According to r2SCAN meta-GGA, CeEuCoH6 (F-43m, no. 216) has a Eu-site Vzz of -0.40 ×10²¹ V/m², an EFG asymmetry parameter η at the Eu site of 0.00, a size of the Eu NMR quadrupolar coupling CQ of 8.65 MHz, a highest zero-field quadrupole resonance frequency of the Eu nuclei of 2.60 MHz, a Co-site Vzz of 0.43 ×10²¹ V/m² and an EFG asymmetry parameter η at the Co site of 0.00.

According to r2SCAN meta-GGA, BaNi2Ir (R3m, no. 160) has an Ir-site Vzz of 20.2 ×10²¹ V/m² and an EFG asymmetry parameter η at the Ir site of 0.00.